According to r2SCAN, trigonal Hf₃Co₈In [P3m1] has a nearest neighbours (Co–Co) of 2.39 Å, a nearest neighbours (Hf–Co) of 2.80 Å and a nearest neighbours (Co–In) of 2.84 Å.
According to r²SCAN+rVV10, triclinic Rb₂HgBe₂Br₆ [P-1] has a nearest neighbours (Be–Br) of 2.13 Å, a nearest neighbours (Rb–Br) of 3.42 Å and a nearest neighbours (Hg–Br) of 3.60 Å.
According to r2SCAN, orthorhombic Sc₂Hf₂Al [Cmcm] has a nearest neighbours (Hf–Hf) of 3.06 Å, a nearest neighbours (Hf–Al) of 3.07 Å and a nearest neighbours (Sc–Sc) of 3.07 Å.
At the r²SCAN+rVV10 level, trigonal Rb₃Ag₂PdCl₉ [P-3m1] shows a nearest neighbours (Pd–Cl) of 2.40 Å, a nearest neighbours (Ag–Cl) of 2.54 Å and a nearest neighbours (Rb–Cl) of 3.45 Å.
At the r2SCAN level, monoclinic YSc₂Ag₆ [C2/m] shows a nearest neighbours (Ag–Ag) of 2.90 Å, a nearest neighbours (Sc–Ag) of 2.93 Å and a nearest neighbours (Y–Ag) of 2.93 Å.
At the r2SCAN level, monoclinic Y₃Co₂Ga₄ [C2/m] shows a nearest neighbours (Co–Ga) of 2.39 Å, a nearest neighbours (Y–Co) of 2.97 Å and a nearest neighbours (Y–Ga) of 3.00 Å.
According to r²SCAN+rVV10, orthorhombic BaLaCuTeSe₂ [Cmcm] has a nearest neighbours (Cu–Se) of 2.47 Å, a nearest neighbours (Cu–Te) of 2.67 Å, a nearest neighbours (La–Se) of 3.01 Å and a nearest neighbours (Ba–Se) of 3.29 Å.
At the r2SCAN level, rhombohedral LaIrAl₂ [R-3m] shows a nearest neighbours (Ir–Al) of 2.52 Å and a nearest neighbours (La–Al) of 3.27 Å.